Calculated properties

| Crystal | Space group | Theory | Remark | Electronic density of states near the Fermi level (within about 0.2 eV) [states/eV per atom] | Average electron speed at the Fermi level [10⁵ m/s] | Spin polarisation of the electronic states near the Fermi level [%] | max. atomic spin moment ms [Bohr magnetons] | expt. |
|---|---|---|---|---|---|---|---|---|
| GaMn₃ | Fm3̄m, no. 225 | DFT-LDA | not the ground state | 1.462 | 1.394 | 59.54 | 2.755 | GaMn3 (D0_22, I4/mmm): ordered moment = 3.29 μB (for Mn, 2b site, total magnitude, tilted 21 deg from c-axis, neutron diffraction) |